* GaIn2BSb4 [Pmm2]: DFT-HSE06 (remark: doubtful: it includes the strain energy of another functional's geometry) formation energy 0.1 eV/atom
* AlZn2La3 [P4/mmm]: DFT-HSE06 density of states within about 0.2 eV of the Fermi level 0.882 states/eV per atom